regular In atom (as a self-trapping site) near the interface of amorphous HfO2 on amorphous In3GaZn2O8, 6.2 Å deep in the a-In$_3$GaZn$_2$O$_8$ layer measured from interface 2, bonded to 4 O / r2SCAN meta-GGA (remark: one site in one model; shallow levels aren't counted) / equilibrium charge state over the entire bandgap of amorphous In$_3$GaZn$_2$O$_8$: 0.00 e